Simulation summary

DFT (PBEsol) run on α-cristobalite SiO₂(101) slab bearing 4.9 single silanols (≡Si-OH) per square nanometer of surface, band of the torsion of OH bonded to Hf (the lower in wavenumber of 2 such; one mode per cell) at the reacting site after the step O-Hf(C5H5)(NMe2)(OH)* + H2O → O-Hf(C5H5)(OH)2* + HNMe2 (earlier: HfCp(NMe2)3 binds at O-H and loses NMe2 as HNMe2, then H2O replaces the grafted group's NMe2 with OH, releasing HNMe2), computational cell 1.6 nm² in area (remark: not checked against measurements; the product may have lower forms; less sure, as it couples to atoms that were held; rough, from few k-points) finished: infrared intensity (per cell, summed over both in-plane directions) = 24 km/mol